LAK ΔSCF on r2SCAN geometries gives an O atom (neighbours Zn at 1.96 Å (which has 4 O), In at 2.04 Å (6 O), In at 2.23 Å (5 O); 2.63 Å from the defect) at interstitial H (charge -1; as H on metal; nearest metals In at 1.8 Å, In at 2.1 Å, Ga at 3.3 Å, Zn at 3.4 Å and In at 3.6 Å) in non-crystalline In–Ga–Zn oxide with [In]:[Ga]:[Zn] = 2:2:1 (remark: not checked against measurements; a learned potential made the glass; usually not the lowest form at this charge; without the cell's charged background, about 0.2 eV higher per unit of positive charge) a core-electron binding energy shift ΔCEBE of O 1s from the O mean in the defect-free film of -0.95 eV.